{"formula": "a single In adatom on Si(100)-(2×1), with one Cl on each dimer atom", "xc": "r2SCAN+rVV10", "remark": "this method missed its lab check on metal adatoms; may depend on the cell and k-mesh", "adsorption energy from the free atom (negative if bound) [eV]": -1.721}
{"formula": "β-Si3N4", "sg": "P6_3/m", "case": "Ti replacing Si complexed with C replacing Si, charge -1, spin 1/2, about Cs symmetry, nucleus: Si with 4 N at 1.71 to 1.73 Å, 3.15 Å from the atom with the most spin", "xc": "HSE", "remark": "the isotropic part lacks core polarization", "principal ²⁹Si hyperfine value (smallest in size) [MHz]": -6.54, "principal ²⁹Si hyperfine value (middle in size) [MHz]": -7.13, "principal ²⁹Si hyperfine value (largest in size) [MHz]": -9.11}
{"formula": "a-Zr2Al2O7", "case": "reaction Zr-O + NH3 → Zr-NH2 + H-O of one molecule with one Zr-O bond, at one 2.17 Å bond picked as typical, with the attacked Zr bonded to 7 O, and the leaving O to 1 Al and 2 Zr at angles of 97° and 107° to the bond", "xc": "r2SCAN+rVV10", "remark": "a learned potential made the glass; other bonds change too; the attacked bond doesn't fully break", "zero-point correction to the reaction energy (from the free gas and the empty glass) [eV]": 0.13}
{"formula": "rutile TiO2", "sg": "P42/mnm", "case": "Fe on Ti's site, net spin 3 μB at charge +1 and 4 μB at charge 0", "xc": "DD-r2SCAN", "remark": "one charge is never the lowest (negative U); the spin is unsure; depends on the cell's size; the host also self-traps holes; such values missed their lab check", "vertical photoionization energy (hole release from charge +1) [eV]": 1.70}
{"formula": "bare, unpassivated (110) In0.5Ga0.5As", "case": "Cl atom (bonded to Ga of the surface) of reacted SiH2Cl2 (split into ClH2Si (on As) and Cl (on Ga)), coverage 0.69 per nm²", "xc": "PBEsol ΔSCF on r2SCAN+rVV10 geometries", "remark": "its lab check passed, but had no case like this; the alloy is an ordered stand-in; other products may be lower", "core-level Cl 2p3/2 binding energy (from the vacuum level of the adsorbate-free surface, calibrated to one measured line) [eV]": 202.81}
{"formula": "ZrHfO4", "sg": "Pc", "case": "Ta replacing Hf complexed with N replacing O, an ordered alloy, in its lowest form at each charge", "xc": "r²SCAN", "remark": "the supercell may bias an open shell's anisotropy; not checked against measurements", "slope of the formation energy with tensile biaxial strain in the (001) plane (charge -1, Fermi level at the valence band top) [meV/%]": -4, "slope of the formation energy with tensile strain under uniaxial stress along [100] (charge -1, Fermi level at the valence band top) [meV/%]": 33}
{"formula": "SiH3N(CH3)2 adsorbed on a silicon-terminated NbSi2(10-12) slab precovered with 6.5 bromine atoms per nm²", "case": "1.53 nm² cell", "xc": "rev-vdW-DF2", "remark": "a rough estimate, and no saddle; the path's top lies elsewhere", "energy to press the molecule through the layer, relative to the gas [eV]": 0.60}
{"formula": "EtCOOH adsorbed on bare monoclinic HfO2(-111)", "case": "coverage 0.76 per nm², intact", "xc": "r2SCAN+rVV10", "remark": "at best metastable, as a reacted form is lower in r2SCAN+rVV10; a bond of the surface opens", "shortest bond from adsorbate O to surface Hf [Å]": 2.03, "shortest bond from adsorbate C to surface O [Å]": 1.42, "shortest hydrogen bond (O-H···O, from the adsorbate's H to the acceptor) [Å]": 1.83, "largest change in C-O bond length on adsorption [Å]": 0.147, "largest change in O-H bond length on adsorption [Å]": 0.024, "largest change in C-C bond length on adsorption [Å]": 0.011}